formula  theory  shortest C-Ru distance (adsorbate C, surface Ru) [Å]  shortest H-Ru distance (adsorbate H, surface Ru) [Å]  largest C-C bond length inside the adsorbate [Å]  r(C–H) within the adsorbate [Å]
CH3C(CH)CC(CH2)CH3 adsorbed on Ru(10-11)  rev-vdW-DF2  2.02  1.97  1.52  1.15